First-principles data

| compound | space group | case | theory | result |
|---|---|---|---|---|
| YScInN3 | Imm2 | - | r2SCAN0 | computed lowest direct band-gap energy E_dir 3.760 eV |
| cubic Ga1 Mn3 N1 | Pm-3m | biaxial ε∥ = +1.5%, (001) plane | GGA-PBE | total magnetic moment per atom 0.62 μB/atom |